DFT results

crystal, symmetry, system, lab value, method, remark, result
CdPb₄SSe₄, I4̄m2, in the unit cell of CdHg₄SSe₄, -, HISS, -, computed Eg (direct) 0.187 eV
AgCaAsS₄, I4̄, -, -, BEEF-vdW, -, harmonic mean of the directional hole effective masses 2.246 m_0
Zr₂MoC, P6̄m2, -, -, r2SCAN+SOC, -, computed bandgap energy 0.00 eV
NaGaAs, C2/m, -2% biaxial strain in the (001) plane, -, DFT-PBEsol, -, frequency of the lowest Γ-point optical mode (negative values denote imaginary frequencies) 74.49 cm⁻¹
Zr₄RuAlC₂, P6̄m2, -, -, vdW-DF3-opt2, -, formation energy -0.63 eV/atom
In₃Ga₂As₄Sb, R3m, P = 1.5 GPa, -, DFT (r2SCAN), -, atomic volume 26.8 Å^3/atom
InGa2PSb2, I-4m2, -, -, r2SCAN+D3(BJ), -, computed bandgap energy 0.24 eV
PdGeS₄, C2/m, -, -, r2SCAN+rVV10, -, harmonic mean of the directional hole effective masses 0.831 m_0
MgCd₃O₄, P4̄3m, -, -, MACE-MPA-0 (machine-learned potential), -, formation energy -1.54 eV/atom
K₂TlAsF₆, R3, -, -, DFT-PBEsol, -, low-frequency dielectric constant 26.5
SrHfO₃, Cmcm, -, -, HSE06+BSE, -, exciton binding energy (lowest direct state) 0.542 eV; n(589 nm) with excitonic effects 2.039
Ga₂Al₂N₃Sb, Cm, -, -, DFT (LDA), -, electronic density of states near the Fermi level (within about 0.2 eV) 0.191 states/eV per atom
BiSbS₂Br₂, P1̄, -, -, LAK, doubtful: it includes the strain energy of another functional's geometry, formation energy -0.63 eV/atom
CaMgAgAu, Cm, -, -, DFT (r2SCAN), -, atomic volume 22.4 Å^3/atom
MgLaMn₂Al, F222, -, -, DFT-PBEsol, -, magnetic moment per atom 0.41 μB per atom
hexagonal HfB₂, -, -, formation enthalpy = -80 kcal/mol (298 K), OFR2, -, formation energy -1.05 eV/atom
MgAg₂GeS₄, P4̄2m, -, -, DFT (LDA), -, computed bandgap energy 0.47 eV
AuZn₂AlTe₄, I4̄2m, -, -, DFT-PBEsol, -, atomic volume 28.7 Å^3/atom
SrZnO2, R-3m, -1% biaxial strain in the (10-10) plane, -, vdW-DF, -, strain energy 1.597 meV atom⁻¹; avg. in-plane stress (+ = tension) -1.333 GPa
Sc₂AgZn, P4/mmm, -, -, PET-MAD-S 1.6 (machine-learned potential), -, formation energy -0.35 eV/atom
ZrHf3N4, I4/mmm, on the lattice of ZrTi3N4, -, DFT-PBEsol, -, electronic density of states near the Fermi level (within about 0.2 eV) 0.254 states/eV per atom
BaSbSi, P6̄m2, in the unit cell of BaGeSi, -, rev-vdW-DF2, doubtful, average vF 7.027 10⁵ m/s
NaCdP, P6₃/mmc, -, -, GAM, without LO-TO splitting, highest-frequency Γ mode without LO–TO splitting 257 cm⁻¹
Y₂BiO₂, I4/mmm, -, -, DFT (r2SCAN), -, electronic density of states near the Fermi level (within about 0.2 eV) 0.118 states/eV per atom
Sn₆STe₅, P3̄m1, P = 1 GPa, -, DFT-PBEsol, -, frequency of the lowest Γ-point optical mode (negative values denote imaginary frequencies) 21.66 cm⁻¹
LiO₈, Cm, strained +3% in shear between [010] and [100], -, DFT (r2SCAN), without LO-TO splitting, highest-frequency Γ mode without LO–TO splitting 1539 cm⁻¹
Cd₂Si₂PAs₃, C2, -, -, DFT-PBEsol, -, Debye temperature ΘD from the average sound velocity 310.3 K
CaAgSi₃, I4mm, -, -, MS0, -, electronic density of states near the Fermi level (within about 0.2 eV) 0.202 states/eV per atom
SrAuAs, P6₃/mmc, in the unit cell of SrAgAs, -, DFT-PBEsol, "doubtful: differences from other cells or methods may come from unequal k-meshes, smearings or other settings; without LO-TO splitting", highest-frequency Γ mode without LO–TO splitting 157 cm⁻¹
Tl₄SbBi₃, P4̄3m, -, -, HSE12s, -, bulk modulus K 33 GPa
NaTbO₂, I4₁/amd, -1% (001) biaxial strain, -, DFT (r2SCAN), -, computed bandgap energy 1.28 eV
Pb₄Cd₂SeTe₅, P3m1, -, -, Hartree-Fock, -, computed Eg (direct) 5.360 eV